Relaxed structures from a DFT study of a C vacancy near the interface of SiO2 on 4H-SiC(1-100)

They can include metastable forms and reference structures, such as a clean host or a free molecule. Learned potentials proposed many of the starting structures, and made any amorphous part.

A periodic cell (C159H8O138Si224, charge +2), relaxed in HSE06:
529
Lattice="12.3112 10.0772 0 -12.3112 10.0772 0 -0.1149 0.7693 25.09" pbc="T T T"
Si -4.683 5.185 0.192
Si 4.472 5.339 0.156
C -4.542 7.104 0.221
C 7.766 7.05 0.199
C -7.685 7.22 0.173
C 4.599 7.219 0.155
H -9.273 10.031 0.183
H 3.04 10.042 0.188
Si -4.684 15.227 0.154
Si 4.538 15.368 0.185
C 1.5 17.267 0.247
Si 1.456 5.313 0.322
C 1.487 7.199 0.25
Si 1.493 15.378 0.324
Si -1.567 5.165 0.356
C -1.566 7.065 0.385
Si -1.552 15.183 0.35
C -1.577 17.08 0.371
Si -6.554 12.923 0.977
C -6.256 14.691 1.043
Si 2.948 2.811 1.122
C -3.157 4.553 1.135
Si -9.25 7.764 1.143
Si -6.132 7.776 1.083
Si 3.051 7.78 1.142
Si 6.17 7.773 1.055
Si -3.049 12.641 1.133
Si 6.109 12.776 1.149
Si 3.05 12.873 1.13
C -3.186 14.507 1.094
C 6.083 14.667 1.062
Si -3.126 2.7 1.234
Si -0.039 2.654 1.167
C -0.021 4.545 1.183
C 3.018 4.695 1.19
Si -3.089 7.745 1.237
Si 9.216 7.745 1.2
Si -0.024 7.769 1.203
C -9.262 9.637 1.208
C -0.06 9.648 1.217
C 3.051 9.642 1.21
C 9.195 9.641 1.187
C -6.112 9.715 1.204
C 6.176 9.653 1.166
Si 0.035 12.743 1.19
C 0 14.615 1.192
C 3.046 14.767 1.197
Si -0.03 17.825 1.187
C -0.078 19.707 1.201
C -3.102 9.659 1.265
C 1.509 2.087 2.041
Si -7.728 10.274 2.043
Si 4.605 10.285 2.031
C -7.798 12.182 2.014
C 4.565 12.184 2.012
C -1.574 2.078 2.081
Si -10.819 10.264 2.051
Si 1.519 10.28 2.067
Si 7.672 10.265 2.096
Si 10.722 10.257 2.103
C -1.538 12.139 2.082
C 1.558 12.17 2.055
C 7.64 12.164 2.076
Si -4.614 10.179 2.164
Si -1.542 10.246 2.151
O -4.513 12.054 2.211
Si -6.195 5.217 2.885
Si -3.127 5.205 2.929
Si 6.099 5.223 2.89
C -6.155 7.128 2.871
C 3.057 7.144 2.924
C 6.153 7.107 2.851
Si -3.116 15.251 2.897
C -3.101 17.15 2.938
C -0.02 17.175 2.947
C 3.061 17.22 2.927
Si -0.031 5.203 2.959
Si 3.034 5.263 2.959
C -3.097 7.104 2.977
C -0.02 7.104 2.956
Si -0.015 15.281 2.96
Si 3.054 15.331 2.96
Si -1.57 2.7 3.843
Si 1.506 2.709 3.828
C -4.663 4.595 3.808
C -1.581 4.589 3.824
C 1.511 4.597 3.846
C 4.583 4.602 3.803
Si -7.708 7.748 3.798
Si -4.64 7.713 3.841
Si 1.518 7.749 3.84
Si 7.672 7.726 3.808
Si 4.606 7.756 3.79
C -10.809 9.635 3.825
C -7.714 9.647 3.812
C 1.512 9.636 3.835
C 4.605 9.64 3.807
C 7.675 9.613 3.846
Si -7.749 12.803 3.816
Si -1.543 12.781 3.843
Si 1.534 12.787 3.834
Si 4.582 12.788 3.806
Si 7.657 12.78 3.837
C -4.663 14.625 3.76
C -1.578 14.657 3.81
C 1.52 14.675 3.85
C 4.593 14.681 3.812
Si -1.56 17.798 3.837
Si 1.516 17.823 3.833
Si -1.551 7.721 3.862
C -4.634 9.626 3.891
C -1.556 9.613 3.889
C 10.736 9.611 3.854
Si -4.622 12.772 3.9
C -6.183 12.145 4.65
Si -0.034 0.178 4.727
C -0.029 2.077 4.712
Si -6.195 10.25 4.731
Si -9.27 10.26 4.709
Si -0.009 10.259 4.748
Si 3.061 10.262 4.71
Si 6.133 10.26 4.712
Si 9.207 10.253 4.738
C -3.091 12.144 4.716
C -9.264 12.157 4.695
C -0.017 12.156 4.714
C 3.058 12.157 4.707
C 6.12 12.154 4.693
C 9.203 12.151 4.72
Si -3.081 10.244 4.77
Si -4.649 5.218 5.597
Si -1.572 5.219 5.607
Si 1.504 5.226 5.625
Si 4.586 5.23 5.591
C -7.71 7.125 5.577
C -4.64 7.115 5.605
C -1.559 7.109 5.624
C 1.515 7.119 5.613
C 4.601 7.121 5.569
C 7.671 7.101 5.575
Si -4.646 15.29 5.585
Si -1.569 15.299 5.597
Si 1.512 15.304 5.625
Si 4.593 15.302 5.592
C -1.562 17.185 5.605
C 1.514 17.197 5.609
C -6.187 14.661 6.449
Si -0.036 2.703 6.488
C -3.105 4.59 6.484
C -0.041 4.592 6.499
C 3.054 4.593 6.491
Si -6.178 7.738 6.486
Si -3.097 7.734 6.508
Si -0.025 7.738 6.517
Si 3.062 7.741 6.489
Si 6.137 7.74 6.471
C -9.264 9.629 6.478
C -6.179 9.63 6.487
C -3.091 9.625 6.52
C -0.021 9.626 6.51
C 3.054 9.628 6.481
C 6.138 9.625 6.477
C 9.214 9.623 6.5
Si -9.27 12.782 6.474
Si -6.179 12.779 6.46
Si -3.09 12.78 6.508
Si -0.026 12.783 6.491
Si 3.051 12.781 6.479
Si 6.129 12.777 6.464
Si 9.21 12.777 6.496
C -3.104 14.663 6.471
C -0.041 14.671 6.494
C 3.057 14.672 6.497
C 6.123 14.666 6.467
Si -3.101 17.814 6.488
Si -0.03 17.816 6.505
Si 3.059 17.816 6.489
C -0.031 19.703 6.495
C -7.717 12.15 7.308
C -4.643 12.152 7.342
C 4.594 12.151 7.326
C -1.56 2.083 7.393
C 1.499 2.076 7.351
Si -10.807 10.258 7.377
Si -7.725 10.255 7.36
Si -4.636 10.257 7.382
Si -1.549 10.261 7.411
Si 1.516 10.26 7.385
Si 4.596 10.256 7.357
Si 7.675 10.259 7.372
Si 10.751 10.261 7.397
C -1.554 12.16 7.394
C 1.502 12.154 7.356
C 7.666 12.152 7.351
C -6.166 7.114 8.246
C 6.147 7.111 8.234
Si -6.186 15.299 8.23
Si 6.124 15.297 8.238
Si -3.101 5.223 8.268
Si -0.049 5.222 8.287
Si 3.054 5.221 8.284
C -3.098 7.116 8.273
C -0.035 7.115 8.292
C 3.064 7.114 8.268
Si -3.1 15.304 8.262
Si -0.049 15.301 8.283
Si 3.056 15.298 8.286
C -3.099 17.193 8.259
C -0.038 17.193 8.283
C 3.063 17.193 8.268
Si 1.488 2.695 9.124
C -4.654 4.592 9.093
C 1.491 4.584 9.144
Si -7.689 7.728 9.145
Si 4.625 7.729 9.14
Si 7.677 7.746 9.147
C -10.81 9.627 9.15
C -7.714 9.613 9.117
C -4.628 9.63 9.143
C 4.6 9.612 9.117
C 7.683 9.63 9.138
Si -7.714 12.78 9.072
Si -4.645 12.782 9.12
Si 1.49 12.773 9.128
Si 4.596 12.779 9.08
Si 7.665 12.781 9.122
C -4.653 14.668 9.084
C 1.489 14.663 9.144
Si -1.558 2.709 9.185
C -1.582 4.601 9.209
C 4.611 4.59 9.154
Si -4.635 7.744 9.156
Si -1.578 7.744 9.191
Si 1.517 7.74 9.157
C -1.55 9.634 9.179
C 1.506 9.627 9.156
C 10.758 9.634 9.17
Si -1.555 12.788 9.188
C -1.584 14.679 9.203
C 4.609 14.669 9.164
Si -1.58 17.823 9.182
Si 1.513 17.817 9.153
C -9.255 12.12 9.896
C -6.2 12.144 9.944
C 3.055 12.12 9.905
Si -9.251 10.224 10.005
Si 3.066 10.224 10.009
Si -6.182 10.261 9.99
Si -3.091 10.271 10.048
Si 6.132 10.262 9.989
Si 9.219 10.272 10.043
C 6.112 12.144 9.951
C -3.114 12.154 10.01
C 9.198 12.154 10.013
C -0.012 2.094 10.099
Si -0.018 10.267 10.089
C -0.012 12.172 10.102
Si -0.023 20.344 10.083
Si -4.663 5.231 10.842
Si -4.663 15.31 10.835
Si 1.482 5.232 10.914
C -7.645 7.111 10.924
C -4.63 7.131 10.932
C 1.52 7.123 10.928
C 4.669 7.111 10.92
C 7.682 7.131 10.925
Si 1.481 15.31 10.914
C 1.517 17.2 10.925
Si 4.65 5.218 10.973
Si -1.594 5.254 11.019
C -1.6 7.148 10.992
Si -1.595 15.333 11.015
Si 4.649 15.295 10.978
C -1.602 17.225 10.984
Si -9.273 12.774 11.597
Si 3.037 12.774 11.604
C 3.036 4.584 11.728
Si -6.243 12.751 11.7
Si 6.069 12.751 11.705
C 3.033 14.662 11.732
C -3.191 4.562 11.777
Si 3.114 7.694 11.768
Si -6.135 7.804 11.827
Si -0.029 7.759 11.808
Si 6.178 7.805 11.824
C -9.236 9.566 11.783
C 3.079 9.566 11.786
C -6.172 9.677 11.751
C -3.088 9.696 11.832
C 6.141 9.677 11.75
C 9.223 9.695 11.828
Si -3.101 12.762 11.785
Si 9.211 12.761 11.787
C -6.103 14.623 11.838
C -3.193 14.64 11.771
C 6.208 14.624 11.845
Si -0.032 17.837 11.802
Si 3.11 17.771 11.768
Si -0.011 2.75 11.918
C -0.044 4.646 11.92
Si -3.138 7.819 11.872
C -0.016 9.624 11.881
Si -0.011 12.828 11.92
C -0.047 14.724 11.918
Si -3.138 17.896 11.867
C -0.018 19.701 11.875
C 1.617 2.049 12.639
Si -7.719 10.278 12.64
Si 4.595 10.279 12.643
C 1.616 12.127 12.644
C -7.795 12.167 12.573
C -4.707 12.199 12.621
C 4.516 12.168 12.579
C 7.605 12.198 12.624
C -1.574 2.085 12.703
Si -10.74 10.22 12.681
Si 1.574 10.221 12.684
Si -4.662 10.333 12.662
Si 7.65 10.333 12.659
C -1.575 12.164 12.703
Si -1.547 10.293 12.789
Si 10.763 10.291 12.785
O -3.617 4.942 13.127
O -3.62 15.021 13.121
O 3.286 6.919 13.215
O 3.279 16.998 13.216
O -0.075 7.097 13.304
O -0.079 17.176 13.299
Si 2.988 5.331 13.435
O 6.387 7.506 13.448
Si 2.985 15.409 13.438
O -5.927 7.506 13.452
O -3.344 7.568 13.499
Si -5.159 14.524 13.505
Si 7.155 14.521 13.51
O -3.343 17.645 13.495
Si 0.081 5.503 13.61
Si 0.077 15.583 13.609
H -1.641 2.476 13.727
H -1.645 12.556 13.727
O 2.125 2.526 13.916
O 2.123 12.604 13.922
O -5 12.913 13.856
O 7.316 12.91 13.861
H -7.68 9.827 14.044
H 4.636 9.826 14.046
Si -8.548 12.854 14.108
Si 3.762 12.856 14.114
O 1.564 5.245 14.175
O -10.579 9.714 14.209
O -4.704 9.729 14.174
O 1.736 9.715 14.211
O 7.61 9.729 14.172
O 1.56 15.323 14.177
O 4.002 4.401 14.303
Si -4.657 8.103 14.326
Si 7.656 8.104 14.325
O 3.998 14.48 14.307
O -1.487 9.84 14.362
O 10.821 9.832 14.356
O -5.679 5.119 14.842
O -0.922 5.086 14.8
O -5.683 15.2 14.836
O -0.924 15.168 14.801
O -8.116 12.165 15.474
O 4.195 12.166 15.48
O 2.792 7.747 15.743
Si 1.766 9.009 15.661
O 2.792 17.823 15.741
Si 1.764 19.083 15.658
O -4.658 7.833 15.918
O 7.654 7.84 15.918
Si -1.124 9.427 15.892
Si -1.123 19.502 15.886
O 0.239 8.544 15.957
O 0.237 18.614 15.953
Si -0.971 4.691 16.368
O -7.233 6.415 16.449
Si -0.968 14.768 16.368
Si -6.204 15.245 16.363
Si 6.109 15.243 16.367
O -1.292 3.108 16.462
O 5.074 6.414 16.456
O -1.29 13.185 16.456
O -2.355 8.687 16.598
O -2.356 18.776 16.604
O -10.02 10.105 16.737
O 2.293 10.108 16.738
Si -8.319 7.533 16.823
Si 3.986 7.531 16.83
O -0.807 10.708 16.804
O 11.52 10.71 16.784
Si -8.106 12.921 16.907
Si 4.205 12.92 16.913
O -6.819 13.869 16.944
O 5.489 13.87 16.949
O 2.962 3.857 17.098
O 0.458 4.937 17.127
O -2.175 5.463 17.096
O -7.681 9.03 17.08
O 4.627 9.025 17.093
O 2.96 13.931 17.104
O 0.458 15.011 17.133
O -2.173 15.542 17.096
O -4.878 5.274 17.234
Si -3.804 8.362 17.228
Si 8.504 8.372 17.232
O -4.877 15.353 17.226
Si -0.612 2.043 17.468
Si -0.616 12.125 17.471
O 0.935 2.435 17.716
Si -8.711 10.157 17.701
Si 3.598 10.157 17.709
O 0.932 12.509 17.72
Si 1.536 3.934 17.829
Si 1.536 14.008 17.837
O 4.195 11.649 17.921
O -8.117 11.651 17.915
Si -3.514 5.543 17.998
O -4.53 9.648 17.957
O 7.778 9.653 17.968
Si -3.514 15.627 17.991
O 3.251 7.114 18.22
O 3.267 17.193 18.216
O -3.643 7.151 18.328
O -3.645 17.232 18.326
O -1.274 2.136 18.931
O -1.28 12.242 18.934
O -3.44 4.383 19.147
O -3.445 14.468 19.143
O -9.11 9.613 19.176
O 3.186 9.612 19.18
O 1.804 4.349 19.368
O 1.804 14.42 19.376
Si -8.974 8.038 19.545
Si 3.32 8.036 19.549
Si -4.302 10.223 19.486
Si 8.004 10.227 19.501
O -2.735 9.807 19.64
O 9.57 9.807 19.651
O -4.43 11.882 19.769
O 7.878 11.887 19.793
O -7.505 7.793 20.163
O 4.792 7.788 20.162
Si -3.766 13.344 20.291
Si 8.552 13.353 20.314
O -0.637 8.196 20.393
O -0.617 18.265 20.373
Si -1.04 2.179 20.529
O 2.065 7.651 20.468
O -5.311 9.347 20.465
O 6.991 9.339 20.472
Si -1.04 12.279 20.531
O 2.085 17.726 20.461
Si -1.653 9.421 20.766
Si -1.648 19.474 20.759
Si 1.191 4.359 20.855
Si 1.207 14.44 20.871
O 0.188 3.106 21.013
O 0.183 13.2 21.029
O -2.412 2.819 21.09
O 0.391 5.763 21.057
Si 0.602 7.371 21.075
Si -6.208 8.1 21.059
Si 6.086 8.098 21.063
O 11.515 10.745 21.069
O -0.794 10.766 21.065
O -2.422 12.909 21.09
O 0.408 15.846 21.066
Si 0.622 17.452 21.069
O -5.379 6.717 21.254
O 6.912 6.706 21.257
O -4.556 14.267 21.419
O 7.803 14.304 21.445
O 2.418 4.163 21.943
O 9.678 8.972 21.965
O -2.64 9.062 21.992
O 2.434 14.241 21.952
Si -4.537 15.73 22.138
Si -4.51 5.691 22.168
O -3.09 6.503 22.397
O -3.095 16.489 22.368
O -6.813 8.394 22.529
O 5.465 8.373 22.531
O 0.625 7.895 22.596
O 0.654 17.993 22.583
Si -2.957 7.97 23.099
Si -2.943 17.958 23.07
O -9.356 9.028 23.16
O 2.911 9.028 23.152
Si 2.715 4.527 23.48
Si 2.746 14.601 23.495
Si -7.817 8.955 23.628
Si 4.458 8.972 23.61
O -5.003 5.507 23.72
Si 1.381 8.816 23.656
O -11.538 10.318 23.706
O 0.698 10.312 23.694
O -5.023 15.512 23.699
Si 1.42 18.89 23.655
O 4.073 5.432 23.76
O -7.289 10.522 23.779
O 4.962 10.524 23.755
O 4.087 15.526 23.768
O 1.441 5.429 23.922
O 7.997 8.223 23.922
O 10.494 10.94 23.911
O 7.649 10.976 23.876
O 1.457 15.501 23.924
H -1.619 5.543 24.029
O -4.326 8.327 23.956
O -4.605 11.182 23.957
O -1.857 11.191 24.012
H -1.603 15.526 24.032
O -1.685 8.204 24.09
O -1.668 18.15 24.058
Si -0.332 1.039 24.577
O 2.866 3.284 24.572
Si -6.106 11.22 24.596
Si -0.32 11.168 24.608
Si 6.178 11.207 24.565
Si 9.071 11.283 24.613
O 2.876 13.359 24.577
O -0.096 2.656 24.784
Si -3.24 11.453 24.803
O -0.033 12.775 24.799
O 5.973 12.813 24.763
O -6.315 12.858 24.763
O 9.085 12.902 24.829
